Within DFT (r2SCAN), Sr2MgOsO6 (I4/m) is found to have a crystallographic density Dx of 6.61 g/cm³, an energy relative to the most stable decomposition products of -49 meV atom⁻¹, a crystal binding energy relative to isolated atoms of 5.52 eV/atom and a density of states at the Fermi level of 0.34 per eV per atom.

Within r2SCAN, from the optical spectrum, C20H56Br (Pm, monoclinic) (wavelength: 633, thickness: 10) is found to have a free-carrier plasma energy of 1.89 eV.

Ti8N7 (Fm-3m, cubic) was studied in DFT (r2SCAN), where its resistivity ρ at 300 K equals 51.2 uOhm cm.

Mg2GaAsN4 (I-4, tetragonal) (temperature: 300) was studied in hybrid DFT (HSE06), where its BTE-calculated κ_latt in the direction of easiest heat flow at 300 K (DFT-HSE06) equals 60.01 W/(m·K), its Tr(κL)/3 of the isotope-pure crystal at 300 K from the phonon Boltzmann equation with HSE06 equals 58.73 W/(m·K), its four-phonon scattering fraction for heat-carrying phonons at 300 K (BTE, HSE06) equals 1.9 %, its thermal-conductivity-weighted median phonon mean free path at 300 K from HSE06 BTE calculations equals 176.9 nm, its HSE06 lattice thermal conductivity in the a direction at 300 K from the phonon BTE equals 54.68 W/(m·K) and its bb component of the lattice thermal conductivity tensor at 300 K (BTE with HSE06 force constants) equals 54.68 W/(m·K).

MgGa2SnAs4 (I-4, tetragonal) (wavelength: 1000, thickness: 2500, diameter: 30, bias: 5, gap: HSE06, bands: semilocal) was studied in AMSET (on r2SCAN's bands), where its μn (photodiode) equals 4350.8 cm2/V·s and its hole mobility in the photodiode equals 219.7 cm2/V·s.

GdZr2Ni2RuSb3 (P3m1) was studied in hybrid DFT (HSE06), where its calculated band gap equals 0.83 eV.

Within DFT (r2SCAN), ZnAlSbTe (I212121) is found to have an enthalpy of formation of -0.38 eV/atom.

Within r2SCAN+rVV10, an In4GaN5(120) slab (I-4, tetragonal) is found to have a surface energy γ of 1.79 J/m².

Within Meep, on r2SCAN, YMgGa (P63/mmc, hexagonal) (gap: HSE06, wavelength: 365, period: 100, width: 30, height: 180) is found to have a wire-grid PER at 365 nm of 40.4 dB and a TM transmittance of the wire-grid polarizer at 365 nm of 60 %.

Within r2SCAN+rVV10, Sr14Ge11N6 (Pmmn) is found to have a net magnetic moment μ of 0.00 μB per atom.

YCoB4 (Pbam, orthorhombic) was studied in r2SCAN, Reuss's bound at 300 K, where its r2SCAN Reuss-averaged bulk modulus at 300 K equals 186.4 GPa.

Within DFT (r2SCAN), metaboric acid (P21, monoclinic) (remark: without LO-TO splitting) is found to have a highest optical phonon frequency at Γ of 2929 cm^-1.

The (10-11) surface of ZrPd2Be3 (P6/mmm) was studied in r2SCAN+rVV10, where its surface energy γ equals 2.26 J/m².

Within DFT (r2SCAN), ScAl3O6 (R3, rhombohedral) is found to have a crystallographic density Dx of 4.00 g/cm³, an energy relative to the most stable decomposition products of 56 meV atom⁻¹ and a crystal binding energy relative to isolated atoms of 6.57 eV/atom.

Within r2SCAN+rVV10, Zr2Se5S (Pm, monoclinic) is found to have a K0 of 39 GPa.

Within DFT (r2SCAN), HfTi2AlB8 (P6/mmm) is found to have a crystallographic density Dx of 6.05 g/cm³, an energy relative to the most stable decomposition products of 48 meV atom⁻¹, a crystal binding energy relative to isolated atoms of 6.53 eV/atom and a density of states at the Fermi level of 0.18 per eV per atom.

thallium(I) oxide (P-3m1, trigonal) (carriers: holes) was studied in PBEsol, with the gap widened to HSE06's, where its ion-clamped dielectric constant (Eg increased to the HSE06 value) equals 11.6 and its static permittivity εs (HSE06-corrected band gap) equals 29.7.

Within r2SCAN+rVV10, K2Ge2Se3 (C2/m, monoclinic) is found to have an enthalpy of formation of -0.73 eV/atom.

Within DFT (r2SCAN), ZrWRe2N6 (R3) is found to have an average volume per atom of 11.2 A^3/atom.

Na2MgNb4O8 (P2/m) was studied in DFT (r2SCAN), where its crystallographic density Dx equals 5.74 g/cm³ and its crystal binding energy relative to isolated atoms equals 6.08 eV/atom.

AgSe (Pa-3, cubic) (carriers: holes) was studied in a thermal average over PBEsol's bands (fitted to HSE06's, with spin-orbit coupling), where its HSE06 hole conductivity mass m*_cond equals 1.863 mₑ.

ZrNb3O8 (P-4m2) was studied in DFT (r2SCAN), where its width of the transparency window above the lowest plasmon equals 1.94 eV, its hyperbolic bandwidth equals 0.99 eV, its chroma in the L*a*b* color space equals 44, its L* value equals 62, its red–green coordinate a* equals 15 and its b* equals 41.

Within DFT (PBEsol), Dy2HfRu3 (P4/mmm, tetragonal) (remark: 4f moments left out) is found to have a net magnetic moment μ of 0.00 μB per atom.

Sc2TcRu (Fm-3m, cubic) was studied in anisotropic Eliashberg theory in r2SCAN, where its anisotropic Migdal–Eliashberg critical temperature Tc calculated with r²SCAN equals 6.9 K.

Within r2SCAN, from the optical spectrum, CaLa4O6 (C2/m) is found to have a free-carrier plasma energy of 2.38 eV.

Within DFT (r2SCAN), a LuCuO2(21-30) slab (P63/mmc, hexagonal) is found to have a surface energy γ of 1.12 J/m².

Within r2SCAN+rVV10, LiInF2 (I4/mcm, tetragonal) is found to have a modulus of rigidity (G) of 27 GPa and a Young's modulus E of 72 GPa.

Within DFT (r2SCAN), PtHfO4 (P2/m, monoclinic) is found to have a modulus of rigidity (G) of 37 GPa and a Young's modulus E of 97 GPa.

Within DFT (r2SCAN), SrMgZnN2 (P3, trigonal) is found to have an average volume per atom of 13.8 A^3/atom.

Within Meep, on r2SCAN+rVV10 with the gap of HSE06, wurtzite magnesium telluride is found to have a wire-grid PER at 248 nm of 47.4 dB and a TM transmittance of the wire-grid polarizer at 248 nm of 29 %.

Cs3Rb6Tl3Re12Te29Se (R3) was studied in r2SCAN+rVV10, where its K0 equals 19 GPa.

Within DFT (r2SCAN), Hf5IrBi2 (I4/mcm, tetragonal) is found to have a net magnetic moment μ of 0.00 μB per atom.